First-principles data

Crystal & Case & Functional & Remark & min. d(Nb–Nb), intracluster [Å] & Minimum distance to surface N atoms [Å] & Bader net charge on the supported cluster (positive = electron-deficient) [e] & net Hirshfeld spin moment of the cluster [μB] & Adhesion energy relative to the free cluster frozen in its supported geometry (positive = bound) [eV] \\
\hline
adsorbed niobium cluster of 6 atoms on clean TiN(100) & lowest heaped or upright form & r2SCAN+rVV10 & the program warned about an electronic state & 2.45 & 2.04 & 0.90 & 1.1 & 15.31 \\